{"compound": "tetragonal Y₃Au₂Ga", "space_group": "P4/mmm, tetragonal", "method": "PET-MAD-S 1.6 (machine-learned potential)", "GH [GPa]": 29.20, "Young's modulus (Voigt–Reuss–Hill average) [GPa]": 77.32, "elastic stiffness c11 [GPa]": 103.2, "elastic stiffness c12 [GPa]": 55.89, "elastic stiffness c13 [GPa]": 56.29, "elastic stiffness c33 [GPa]": 117.3}
{"compound": "orthorhombic RbNa₂P", "space_group": "Pmmn, orthorhombic", "method": "r2SCAN meta-GGA", "GH [GPa]": 9.57, "Young's modulus (Voigt–Reuss–Hill average) [GPa]": 24.19, "Poisson's ratio (Hill)": 0.263, "longitudinal wave velocity of the polycrystalline aggregate [km/s]": 3.638, "shear sound speed (polycrystalline) [km/s]": 2.062, "Debye temperature derived from elastic moduli [K]": 219.8}
{"compound": "orthorhombic Rh₃Cu₄Ni", "space_group": "Cmmm, orthorhombic", "method": "SevenNet-l3i5 (machine-learned potential)", "GH [GPa]": 47.58, "Young's modulus (Voigt–Reuss–Hill average) [GPa]": 130.8, "highest Γ-point phonon frequency of the simulation cell [cm^-1]": 241.3, "enthalpy of mixing ΔH_mix from the Cmmm end members Rh₃Ni₅ and Rh₃Cu₅ [meV per atom]": 2.538, "Poisson's ratio (Hill)": 0.375, "longitudinal wave velocity of the polycrystalline aggregate [km/s]": 4.850}
{"compound": "tetragonal Ag₄In", "space_group": "I4/m, tetragonal", "method": "PET-MAD-S 1.6 (machine-learned potential)", "GH [GPa]": 22.27, "Young's modulus (Voigt–Reuss–Hill average) [GPa]": 60.95, "elastic stiffness c11 [GPa]": 100.7, "elastic stiffness c12 [GPa]": 60.91, "elastic stiffness c13 [GPa]": 70.18, "elastic stiffness c33 [GPa]": 92.33}
{"compound": "tetragonal ScMnSi", "space_group": "P4/nmm, tetragonal", "method": "MACE-MPA-0 (machine-learned potential)", "GH [GPa]": 59.23, "Young's modulus (Voigt–Reuss–Hill average) [GPa]": 148.3, "elastic stiffness c11 [GPa]": 144.0, "elastic stiffness c12 [GPa]": 86.02, "elastic stiffness c13 [GPa]": 66.68, "elastic stiffness c33 [GPa]": 169.3}
{"compound": "tetragonal NaBaNb₂O₆", "space_group": "P4/mmm, tetragonal", "method": "MACE-MPA-0 (machine-learned potential)", "GH [GPa]": 84.22, "Young's modulus (Voigt–Reuss–Hill average) [GPa]": 215.4, "elastic stiffness c11 [GPa]": 272.3, "elastic stiffness c12 [GPa]": 134.6, "elastic stiffness c13 [GPa]": 81.61, "elastic stiffness c33 [GPa]": 320.2}
{"compound": "BaSrMgPd", "space_group": "R3m", "method": "MACE-MPA-0 (machine-learned potential)", "GH [GPa]": 5.64, "Young's modulus (Voigt–Reuss–Hill average) [GPa]": 15.28, "elastic stiffness c11 [GPa]": 30.51, "elastic stiffness c12 [GPa]": 23.21, "elastic stiffness c13 [GPa]": 8.79, "elastic stiffness c33 [GPa]": 23.24}
{"compound": "tetragonal WTiO₄", "space_group": "I4₁md, tetragonal", "method": "PET-OMAD-S (machine-learned potential)", "GH [GPa]": 105.3, "Young's modulus (Voigt–Reuss–Hill average) [GPa]": 275.4, "elastic stiffness c11 [GPa]": 516.1, "elastic stiffness c12 [GPa]": 43.56, "elastic stiffness c13 [GPa]": 174.2, "elastic stiffness c33 [GPa]": 331.6}
{"compound": "triclinic Zn₄In₄Ga₃Ge", "space_group": "P1, triclinic", "method": "SevenNet-l3i5 (machine-learned potential)", "GH [GPa]": 7.84, "Young's modulus (Voigt–Reuss–Hill average) [GPa]": 22.22, "highest Γ-point phonon frequency of the simulation cell [cm^-1]": 156.4, "enthalpy of mixing ΔH_mix from the C2/m end members ZnInGa and ZnInGe [meV per atom]": 0.036, "Poisson's ratio (Hill)": 0.416, "longitudinal wave velocity of the polycrystalline aggregate [km/s]": 2.861}
{"compound": "monoclinic YSc₄In₂N₇", "space_group": "C2/m, monoclinic", "method": "PET-OMat-S (machine-learned potential)", "GH [GPa]": 107.1, "Young's modulus (Voigt–Reuss–Hill average) [GPa]": 266.1, "Poisson's ratio (Hill)": 0.242}
{"compound": "tetragonal AlIn₂GaN₄", "space_group": "I4̄, tetragonal", "method": "DFT (PBEsol)", "GH [GPa]": 78.81, "Young's modulus (Voigt–Reuss–Hill average) [GPa]": 203.6, "enthalpy of mixing ΔH_mix from the I4̄2m end members In₃GaN₄ and Al₃GaN₄ [meV per atom]": 4.943, "Poisson's ratio (Hill)": 0.292, "Vickers hardness predicted by an empirical model [GPa]": 11.90, "longitudinal wave velocity of the polycrystalline aggregate [km/s]": 6.626}
{"compound": "trigonal HfTi₇Al₂N₆", "space_group": "P3m1, trigonal", "method": "DFT (PBEsol)", "GH [GPa]": 156.2, "Young's modulus (Voigt–Reuss–Hill average) [GPa]": 375.4, "elastic stiffness c11 [GPa]": 422.8, "elastic stiffness c12 [GPa]": 106.8, "elastic stiffness c13 [GPa]": 113.8}